DFT results

CaTi2SnO6 (space group Pmn21, orthorhombic)
functional: r2SCAN
V/N: 11.9 A^3/atom

CrMn2B4 (space group Immm, orthorhombic)
functional: r2SCAN
elongation of the crystal's equilibrium form: 1.02
flatness of the crystal's equilibrium form: 1.003
weighted surface energy γ̄ (Wulff shape): 2.31 J/m2
E_form (5 nm NP): -0.264 eV atom⁻¹

double perovskite Ba2MnMoO6
functional: HSE06
theoretical minimum direct band gap: 2.27 eV

Pt5Cu6 (space group R-3m, rhombohedral)
functional: r2SCAN
ΔH_f: -0.16 eV atom⁻¹

SrCaMgWO6 (space group Pc, monoclinic)
functional: HSE06
theoretical minimum direct band gap: 4.79 eV

Mo2NiSb (space group C2/m, monoclinic)
functional: r2SCAN
V/N: 15.8 A^3/atom

Y4Ga2N (space group I4/mmm, tetragonal)
functional: r2SCAN+rVV10
B_0: 79 GPa

Na2Ni7O14 (space group P-1, triclinic)
functional: r2SCAN+U
ρ: 4.23 g/cc
energy relative to competing phases: 47 meV/atom